{"compound": "bare Mo(110) versus methylated amorphous SiO2 (a model of SiOCH), with 2.8 Si-CH3 and 1.4 OH per nm²", "system": "initial uptake of bis(ethylcyclopentadienyl)ruthenium after the inhibitor butanal (100 Pa; a full layer wherever it stays), precursor at 10 Pa", "method": "transition-state theory on optB88-vdW//r²SCAN+rVV10 (no better than guessing on published processes)", "remark": "r2SCAN+rVV10 missed its lab check on sticking probabilities; first steps on ideal surfaces, not a film's selectivity; one patch of a glass that a learned potential made; the slab may have a lower form; this approach missed its lab check on selectivity; uptake on Mo(110) may be too high; uptake on SiOCH may be too high", "orders of magnitude by which uptake on Mo(110) is faster than on SiOCH at 250 °C": -11.9, "orders of magnitude by which uptake on Mo(110) is faster than on SiOCH at 350 °C": -10.8}